When Rb₂ZnH₄ [I4/mmm] is calculated with HSE, the average volume per atom is 17 Å³ per atom.

When BSi2As [I-42d] (+1.5% biaxial strain in the (001) plane) is calculated with r²SCAN, the average volume per atom is 17 Å³ per atom.

When ZnCu₆Si [P6̄m2] is calculated with AM05, the average volume per atom is 12 Å³ per atom.

When NaInSe₂ [I4̄2d] is calculated with WC, the calculated minimum direct band gap is 1.394 eV.

We ran GGA-PBEsol on Cu₂InAlOSe₃ [P1] and found that its average volume per atom is 19 Å³ per atom.

We ran r²SCAN on AlSb [P42/mnm] (-1.5% uniaxial strain along [110]) and found that its mean ε_trans is 0.460 %.

When CaAuAg3 [I4mm] is calculated with HSE, the lowest zone-center optical phonon frequency (negative if imaginary) is 68.52 cm-1.

We ran r²SCAN on CaMgTl₂Br₆ [R3̄] and found that its bulk modulus B0 is 24 GPa.

We ran GGA-PBEsol on MoNi₂Al [P4/mmm] and found that its in-plane ρλ product is 5.869 10⁻¹⁶ Ω m², its out-of-plane (c-axis) ρλ product is 10.46 10⁻¹⁶ Ω m², its polycrystalline Poisson's ratio ν (Hill average) is 0.301, its isotropic aggregate VP is 6.502 km s⁻¹, its vt (polycrystal) is 3.472 km s⁻¹ and its ΘD (elastic) is 501.9 K.

We ran r²SCAN on ordered Hf₀.₅Ti₀.₅Ru [P4/mmm] (lattice fixed to that of HfRu₂In) and found that its basal-plane ρe-ph at room temperature is 7.530 μΩ cm, its ρc (phonon-limited, 300 K) is 7.842 μΩ cm, its electron-phonon coupling constant λ is 0.136 and its electron mean free path at room temperature is 34.19 nm.

We ran PET-MAD-S 1.6 (machine-learned potential) on Rb₃CdH₅ [I4/mcm] ((001) biaxial strain, ε = +0.8%) and found that its energy relative to the unstrained structure is 0.214 meV/atom and its mean biaxial stress (tension positive) is 0.203 GPa.

We ran r²SCAN on La₆TlIn₃ [Pmm2] and found that its average nearest-neighbor distance around Tl (CN = 9) is 3.379 Å.

We ran GGA-PBEsol on Rh₂CdIn [P4/mmm] and found that its elastic stiffness c13 is 140.7 GPa, its elastic stiffness c33 is 219.5 GPa, its elastic stiffness c44 is 100.5 GPa, its polycrystalline Poisson's ratio ν (Hill average) is 0.317, its isotropic aggregate VP is 4.838 km s⁻¹ and its vt (polycrystal) is 2.504 km s⁻¹.

We ran PET-OMat-S (machine-learned potential) on Y₄HfZrP₆ [Cmmm] and found that its bulk modulus B0 is 99 GPa.

We ran SOGGA11 on Y₂Ge₂O₇ [P2₁/m] and found that its average ε∞ is 3.343 and its n∞ (orientational average) is 1.829. In experiments on Y2Ge2O7 (P41212), the refractive index is 1.84.

When WInO₄ [Cmmm] (biaxially strained by +3% in the (001) plane, cell otherwise fixed) is calculated with HSE, the energy relative to the unstrained structure is 30.45 meV/atom and the mean biaxial stress (tension positive) is 12.61 GPa.

When Ba₃Sr₃P₃ICl₂ [Cm] ((001) biaxial strain, ε = -2.4%) is calculated with GGA-PBEsol, the energy relative to the unstrained structure is 7.335 meV/atom and the mean biaxial stress (tension positive) is -1.507 GPa.

We ran r²SCAN on CuAgAl₂Br₈ [C2] and found that its mass density is 3.785 g/cm3, its ⟨dNN⟩ is 2.361 Å, its cell length a is 8.405 Å, its b-axis lattice constant is 10.63 Å, its c-axis length is 8.487 Å and its conventional-cell β is 90.11 deg.

When CrB₂ [R3̄m] is calculated with r²SCAN (remark: without LO-TO splitting), the maximum zone-center phonon frequency (no LO-TO splitting) is 1050 cm-1.

We ran SCAN on Sc₂CdO₄ [R3m] (lattice fixed to that of Sc₂ZnO₄) and found that its calculated minimum direct band gap is 2.900 eV.

We ran GGA-PBEsol on MgCu [Cmcm] and found that its mass density is 4.659 g/cm3, its ⟨dNN⟩ is 2.596 Å, its cell length a is 2.972 Å, its b-axis lattice constant is 10.11 Å, its c-axis length is 4.167 Å and its average of the 11 shortest interatomic distances from the Cu site is 2.727 Å.

When Ir₂RhCu [Pmm2] (lattice fixed to that of Ir₂RhPt) is calculated with DFT-LDA, the calculated band gap is 0.0 eV.

When Fe₂GaB₂ [Cmmm] is calculated with r²SCAN+rVV10, the magnetic moment is 0.6 μB/atom.

When Mg₂AsN₃ [Cmc2₁] is calculated with HSE06+BSE, the n(589 nm) with excitonic effects is 2.226.

When InAlPAs [Pmm2] is calculated with HSE, the calculated minimum direct band gap is 1.882 eV.

We ran r²SCAN on SrGaB₂S₆ [R3̄] and found that its average volume per atom is 22 Å³ per atom.

When MgLaSn [I4/mmm] is calculated with SevenNet-l3i5 (machine-learned potential), the formation energy from the elements is -0.6 eV/atom.

When Li₂MgSnSe₄ [I4̄] is calculated with GGA-PBEsol, the elastic stiffness c13 is 28.89 GPa, the elastic stiffness c33 is 43.48 GPa, the elastic stiffness c44 is 18.56 GPa, the polycrystalline Poisson's ratio ν (Hill average) is 0.334, the isotropic aggregate VP is 3.527 km s⁻¹ and the vt (polycrystal) is 1.761 km s⁻¹.

When hexagonal Mn3Ge [P63/mmc] (-1.5% uniaxial strain along [0001]) is calculated with HSE, the density of states within about 0.2 eV of the Fermi energy is 0.490 states/eV per atom, the spin polarization ratio near the Fermi energy is -55.28 %, the largest local magnetic moment (spin contribution) is 4.261 μB, the energy relative to the unstrained structure is 1.299 meV/atom and the uniaxial normal stress (compression negative) is -1.526 GPa. In the lab, unstrained Mn3Ge (hexagonal, P63/mmc) shows an ordered moment of 2 μB (for Mn, neutron diffraction).

We ran HSE on BaLaPd₂Sb₂ [P3̄m1] and found that its bulk modulus B0 is 67 GPa.

We ran r²SCAN+rVV10 on Ga2Br4ICl [Cm] and found that its formation energy from the elements is -1.1 eV/atom.

When BaSrCdF₆ [Imm2] is calculated with r²SCAN (remark: doubtful), the harmonic mean of the directional hole effective masses is 4.487 m_0.